Simulation summary

compound; symmetry; system; method; remark; result
diamond cubic silicon; -; interstitial Y (Y_i), lowest-energy structure taken separately for each charge; DD-r2SCAN; the spin is unsure; "lowest of the three principal elastic dipole components, charge +1, Fermi level pinned to the VBM (positive = lattice dilation) 13.7 eV; middle of the three eigenvalues of the elastic dipole P, charge state q = +1, Fermi level pinned at the VBM, P > 0 for expansion 13.7 eV; P_1 in the +1 charge state for E_F = E_v (elastic dipole principal values ordered P_1 ≥ P_2 ≥ P_3, positive for dilatation of the crystal) 16.4 eV"
rutile SnO2; P42/mnm; Mn on Sn's site, in its lowest form at each charge; DD-r2SCAN; "the supercell may bias an open shell's anisotropy; not checked against measurements"; "lowest of the three principal elastic dipole components, charge -1, Fermi level pinned to the VBM (positive = lattice dilation) -7.5 eV; middle of the three eigenvalues of the elastic dipole P, charge state q = -1, Fermi level pinned at the VBM, P > 0 for expansion -3.9 eV; P_1 in the -1 charge state for E_F = E_v (elastic dipole principal values ordered P_1 ≥ P_2 ≥ P_3, positive for dilatation of the crystal) -0.1 eV"
α-molybdenum disilicide; -; Hf on the Mo site (Hf_Mo); PBEsol; not checked against measurements; "minimum principal component of the elastic dipole tensor (positive = expansive) 6.9 eV; middle principal value of the elastic dipole tensor P_ij (positive = expands the crystal) 6.9 eV; largest principal value of the elastic dipole tensor (positive for lattice expansion) 14.2 eV"
periclase (magnesium oxide); -; vacant Mg site next to Li on the Mg site (Va_Mg–Li_Mg), lowest-energy structure taken separately for each charge; HSE06; "the supercell may bias an open shell's anisotropy; not checked against measurements"; "lowest eigenvalue of the elastic dipole tensor in charge state 0 (positive for lattice expansion) -1.5 eV; second-largest principal component of the elastic dipole tensor for charge state 0 (positive if the defect expands the lattice) 6.7 eV; largest eigenvalue of the defect force-dipole tensor at charge 0 (positive when the defect expands the lattice) 9.1 eV"
hcp Ru; P63/mmc; Nb on Ru's site; RPBE; the same calculation in PBEsol missed its lab check; "minimum principal component of the elastic dipole tensor (positive = expansive) 6.9 eV; middle principal value of the elastic dipole tensor P_ij (positive = expands the crystal) 6.9 eV; largest principal value of the elastic dipole tensor (positive for lattice expansion) 8.7 eV"
zinc-blende gallium phosphide; -; interstitial C (C_i), at the lowest point of the migration energy curve; HSE06; not checked against measurements; "lowest eigenvalue of the elastic dipole tensor in charge state 0 (positive for lattice expansion) -5.2 eV; second-largest principal component of the elastic dipole tensor for charge state 0 (positive if the defect expands the lattice) 5.2 eV; largest eigenvalue of the defect force-dipole tensor at charge 0 (positive when the defect expands the lattice) 15.3 eV"
MnP-type nickel monosilicide; -; vacant Ni site next to Al on the Ni site (Va_Ni–Al_Ni), at the lowest point of the migration energy curve; RPBE; "a rival form or path lies close; not checked against measurements"; "minimum principal component of the elastic dipole tensor (positive = expansive) -0.1 eV; middle principal value of the elastic dipole tensor P_ij (positive = expands the crystal) 1.9 eV; largest principal value of the elastic dipole tensor (positive for lattice expansion) 4.2 eV"
wurtzite gallium nitride; -; interstitial O (O_i), lowest-energy structure taken separately for each charge; r2SCAN; not checked against measurements; "lowest of the three principal elastic dipole components, charge -2, Fermi level pinned to the VBM (positive = lattice dilation) 10.5 eV; middle of the three eigenvalues of the elastic dipole P, charge state q = -2, Fermi level pinned at the VBM, P > 0 for expansion 10.5 eV; P_1 in the -2 charge state for E_F = E_v (elastic dipole principal values ordered P_1 ≥ P_2 ≥ P_3, positive for dilatation of the crystal) 18.0 eV"
cubic diamond (carbon); -; Sc at a substitutional site (Sc_C), lowest-energy structure taken separately for each charge; HSE06; -; "lowest eigenvalue of the elastic dipole tensor in charge state 0 (positive for lattice expansion) 24.1 eV; second-largest principal component of the elastic dipole tensor for charge state 0 (positive if the defect expands the lattice) 36.0 eV; largest eigenvalue of the defect force-dipole tensor at charge 0 (positive when the defect expands the lattice) 53.0 eV"
cubic boron nitride (BN); No. 216; vacant N site next to C on the B site (Va_N–C_B), lowest-energy structure taken separately for each charge; HSE06; not checked against measurements; "lowest of the three principal elastic dipole components, charge +1, Fermi level pinned to the VBM (positive = lattice dilation) -10.2 eV; middle of the three eigenvalues of the elastic dipole P, charge state q = +1, Fermi level pinned at the VBM, P > 0 for expansion -10.2 eV; P_1 in the +1 charge state for E_F = E_v (elastic dipole principal values ordered P_1 ≥ P_2 ≥ P_3, positive for dilatation of the crystal) 7.8 eV"
hcp cobalt; No. 194; S at a substitutional site (S_Co); RPBE; this method missed its lab check; "minimum principal component of the elastic dipole tensor (positive = expansive) 0.8 eV; middle principal value of the elastic dipole tensor P_ij (positive = expands the crystal) 2.1 eV; largest principal value of the elastic dipole tensor (positive for lattice expansion) 2.1 eV"
sapphire (alumina); -; Sb on the Al site (Sb_Al), lowest-energy structure taken separately for each charge; HSE06; "the supercell may bias an open shell's anisotropy; not checked against measurements"; "lowest of the three principal elastic dipole components, charge -1, Fermi level pinned to the VBM (positive = lattice dilation) 16.1 eV; middle of the three eigenvalues of the elastic dipole P, charge state q = -1, Fermi level pinned at the VBM, P > 0 for expansion 36.5 eV; P_1 in the -1 charge state for E_F = E_v (elastic dipole principal values ordered P_1 ≥ P_2 ≥ P_3, positive for dilatation of the crystal) 36.5 eV"
monoclinic HZO (HfZrO4); No. 7; oxygen divacancy (Va_O–Va_O), ordered alloy, lowest-energy configuration for each charge state; HSE06; "the pair may not be bound; not checked against measurements"; "lowest of the three principal elastic dipole components, charge +4, Fermi level pinned to the VBM (positive = lattice dilation) -6.2 eV; middle of the three eigenvalues of the elastic dipole P, charge state q = +4, Fermi level pinned at the VBM, P > 0 for expansion -1.0 eV; P_1 in the +4 charge state for E_F = E_v (elastic dipole principal values ordered P_1 ≥ P_2 ≥ P_3, positive for dilatation of the crystal) 6.1 eV"
wurtzite AlN; P63mc; Ge on Al's site next to a vacancy of Al, in its lowest form at each charge; DD-r2SCAN; not checked against measurements; "lowest of the three principal elastic dipole components, charge -1, Fermi level pinned to the VBM (positive = lattice dilation) -4.4 eV; middle of the three eigenvalues of the elastic dipole P, charge state q = -1, Fermi level pinned at the VBM, P > 0 for expansion 11.1 eV; P_1 in the -1 charge state for E_F = E_v (elastic dipole principal values ordered P_1 ≥ P_2 ≥ P_3, positive for dilatation of the crystal) 11.3 eV"
monoclinic ZrO2; P21/c; interstitial Cu, in the lowest form on its migration path; r2SCAN; not checked against measurements; "lowest of the three principal elastic dipole components, charge +1, Fermi level pinned to the VBM (positive = lattice dilation) 3.5 eV; middle of the three eigenvalues of the elastic dipole P, charge state q = +1, Fermi level pinned at the VBM, P > 0 for expansion 6.5 eV; P_1 in the +1 charge state for E_F = E_v (elastic dipole principal values ordered P_1 ≥ P_2 ≥ P_3, positive for dilatation of the crystal) 12.9 eV"
monoclinic hafnium oxide; -; vacant Hf site next to Si on the Hf site (Va_Hf–Si_Hf), at the lowest point of the migration energy curve; PBEsol; "a rival form or path lies close; not checked against measurements"; "lowest of the three principal elastic dipole components, charge -4, Fermi level pinned to the VBM (positive = lattice dilation) 5.2 eV; middle of the three eigenvalues of the elastic dipole P, charge state q = -4, Fermi level pinned at the VBM, P > 0 for expansion 10.5 eV; P_1 in the -4 charge state for E_F = E_v (elastic dipole principal values ordered P_1 ≥ P_2 ≥ P_3, positive for dilatation of the crystal) 25.3 eV"